DFT results

Compound & Space group & Case & Theory & ε_static as supplied to AMSET & Effective polar optical phonon energy [meV] \\
\hline
Pb2TeI2 & R-3m & temperature: 300, bands: hse06, carriers: holes, doping: 19 & phonons at Γ and the response to a field (r2SCAN+rVV10) & 36.2 & 15 \\